[r2SCAN on HSE06 geometries] Si, C–vacancy pair (C_Si–v_Si), charge +1, spin 1/2, about C3v symmetry, nucleus: Si with 4 Si at 2.35 to 2.41 Å, 3.75 Å from the atom with the most spin, mean of 6 alike (remark: sensitive to the k-mesh): net spin on the atom (in its Voronoi cell) = 0.011 electrons